Computed values

* magnesium dicarbide (MgC2) [P42/mnm, #136], (100) facet, slab thickness = 11.8 Å: HISS conduction band minimum below the vacuum level 3.68 eV
* φ-AgIn2, Ca incorporated on the In sublattice, sublattice concentration 1/16: r2SCAN+SOC density of states within about 0.4 eV of the Fermi energy 0.364 states/eV per atom
* Ca2Cu3, (10-10) slab, ~11 Å thick: HISS workfunction 3.13 eV
* Cu2SSe3V [Cm, #8]: HSE06+D3(BJ) (remark: doubtful: it includes the strain energy of another functional's geometry) E_form -0.38 eV/atom
* PtTiY [P-62m, #189]: PBEsol reflectivity at 589 nm 52.87 %, RI at 589 nm 2.913, k (589 nm) 3.068, RI at 193 nm 1.194, k (193 nm) 1.844
* As3BGaIn [P1, #1], Fe incorporated on the Ga sublattice (site 2 of 2), sublattice concentration 1/4: r²SCAN (remark: doubtful: the moment doesn't fit the electron count, so bands are partly filled on this k-mesh) net spin magnetic moment per cell 3.222 Bohr magnetons, max. atomic spin moment ms 2.948 Bohr magnetons
* In3Ir2TiZr2 [Amm2, #38]: PBEsol density of states within about 0.4 eV of the Fermi energy 0.475 states/eV per atom
* C3PbSi2 [P3m1, #156], neutral vacancy on the C sublattice (site 3 of 6), 36-atom host supercell, chemical potentials taken from the elemental phases: r²SCAN formation enthalpy -1.08 eV
* Cu2PbSn3 [Pn-3m, #224]: PBEsol maximum zone-centre phonon frequency ω_max of the modelled cell 153.0 cm^-1
* L21 Fe2MnSi, Pb incorporated on the Si sublattice, sublattice concentration 1/8: HSE06 (remark: doubtful: the result may owe much to the strain of another method's geometry) density of states within about 0.4 eV of the Fermi energy 0.440 states/eV per atom, spin polarization P close to the Fermi level -38.65 %, net spin magnetic moment per cell 66.48 Bohr magnetons, max. atomic spin moment ms 3.499 Bohr magnetons
* Ag2GaBS4 [I-4], (100) surface, 11.0 Å film: HSE06 mean distance to the closest neighbouring atom 2.122 Å, separation of the film's two opposite outermost atomic planes 10.76 Å, smallest interatomic separation 1.877 Å
* Ag5Cu4 [Fmm2], (100) surface, 7.8 Å film: EAM (force field) E_surf 1.05 J m⁻²
* In7NP6 [Imm2, #44], neutral vacancy on the P sublattice (site 3 of 3), 28-atom host supercell, chemical potentials taken from the elemental phases: SCAN+rVV10 (remark: doubtful: it includes the strain energy of another functional's geometry) formation enthalpy 2.37 eV
* tantalum(II) oxide (TaO) [Pm-3m, #221], (110) facet, slab thickness = 15.8 Å: r²SCAN workfunction 3.39 eV
* barium aluminum sulfide (BaAl2S4) [Cccm, #66]: PBEsol θD^el 289.4 K
* Cl2GeY2 [P-3m1, #164]: rVV10 average volume per atom 26.5 Å³/atom
* CI2Y2 [P-3m1, #164], isolated sheet, 1-layer-thick film: optB88-vdW harmonic average of the effective mass of holes over crystal directions 0.348 m0
* Be2Zn5S4Se3 [R3m]: r²SCAN length of lattice vector a 3.793 Å, unit-cell edge length c 65.33 Å
* MnCu2O5 [C2/m], neutral Mn-on-Cu antisite (4-fold site), 32-atom cell, from the pure elements: r²SCAN formation enthalpy -4.68 eV
* Al3Ga2Mg3Pd [P-62m, #189]: HSE06 density of states within about 0.2 eV of the Fermi energy 0.318 states/eV per atom
* Pt3S4SeTe [R3, #146], isolated sheet, 2 monolayers: r2SCAN+D3(BJ) (remark: doubtful) IP 4.79 eV
* AuBa2P, (110) slab, around 8 Å in thickness, indices relative to the ordered structure's axes, outermost P exchanged for As: LDA IP 3.27 eV
* AlPt6Y2, (001) slab, around 12 Å in thickness, indices relative to the ordered structure's axes, outermost Pt exchanged for Cu: HSE06 density of states within about 0.2 eV of the Fermi energy 0.333 states/eV per atom
* Br4GeLa4Si [P2/m, #10]: rev-vdW-DF2 Voigt–Reuss–Hill shear modulus 13.75 GPa, polycrystalline Young's modulus (Hill) 34.94 GPa, maximum zone-centre phonon frequency ω_max of the modelled cell 259.0 cm^-1, La2SiBr2–La2GeBr2 mixing energy (R-3m endmembers as reference) 0.006 meV per atom, ν (Hill average) 0.271
* Al2B2GaN5 [Imm2, #44], Zn incorporated on the Ga sublattice, sublattice concentration 1/5: LDA (remark: doubtful: the moment doesn't fit the electron count, so bands are partly filled on this k-mesh) calculated width of the largest electronic gap close to EF 2.538 eV, calculated E_LUMO − E_HOMO 0.000 eV
* C3Nb2Zr(010) surface [Immm, #71], slab thickness = 9.0 Å: optB88-vdW density of states within about 0.2 eV of the Fermi energy 0.254 states/eV per atom
* Al5Ni2TaTi2 [P4/mbm, #127]: PET-OMat-S (machine-learned potential) bulk modulus B 134 GPa
* lead carbodiimide (PbCN2) [Pnma, #62], isolated sheet, 2 monolayers: HSE06 conduction band minimum below the vacuum level 2.19 eV
* CuO2Rb(100) surface [C2/c, #15], slab thickness = 6.4 Å: r²SCAN conduction band minimum below the vacuum level 1.52 eV
* CuRh3(100) surface [I4/mmm, #139], slab thickness = 9.3 Å: HSE06 density of states within about 0.2 eV of the Fermi energy 0.866 states/eV per atom
* As3MgNi6P [P-6m2, #187]: MACE-MPA-0 (machine-learned potential) elastic stiffness constant C44 25.75 GPa, maximum zone-centre phonon frequency ω_max of the modelled cell 312.1 cm^-1, MgNi6As4–MgNi6P4 mixing energy (P-6m2 endmembers as reference) -15.58 meV per atom, ν (Hill average) 0.392, polycrystalline longitudinal sound velocity 4.993 km/s, polycrystalline shear wave velocity 2.108 km/s
* Hf2Ti2MoIr3 [F222]: r²SCAN density of states within about 0.4 eV of the Fermi energy 0.495 states/eV per atom, Ti4MoIr3–Hf4MoIr3 mixing energy (I4/mmm endmembers as reference) 32.41 meV per atom